Simulation summary

## GdPt2Sn2Y in R3m
PBEsol results
energy of formation: -1.0 eV per atom

## Cl6CoMnTl2 in P-3m1
PET-OMat-S (machine-learned potential) results
remark: without LO-TO splitting
top optical phonon: 260 cm⁻¹

## Na4BaN2 in I41/amd, at 6 GPa
PET-OMat-S+D3(BJ) (machine-learned potential) results
volume: 19 Å³ per atom

## Ni2AsBr in P-4m2
PBEsol results
lattice constant a: 3.264 Å
lattice constant c: 6.691 Å
density: 6.342 g/cm³
mean distance to the nearest neighbour: 2.299 Å